DFT results

At the r2SCAN level, CaAu2Sn2 (C2/m) shows a calculated density of 9.126 g/cm³, an average nearest-neighbor distance ⟨d_NN⟩ of 2.838 Å, a cell length a of 11.06 Å, a unit-cell edge length b of 4.540 Å, a unit-cell edge length c of 5.201 Å and a lattice angle β of the conventional cell of 110.7 degrees.
At the MN15-L level, cubic AlTe (Fm3̄m, no. 225) shows a near-Fermi-level density of states (DOS, window half-width ≈ 0.4 eV) of 0.417 states/eV per atom.
At the PBEsol level, monoclinic VFe₂NiPt (P2/m, no. 10) (1:1 superlattice) (remark: doubtful) shows a total magnetic moment per atom of 0.86 μB/atom.
At the r2SCAN level, orthorhombic ZrTiPd₄ (Cmmm, no. 65) shows a cell volume per atom of 16.3 Å3/atom.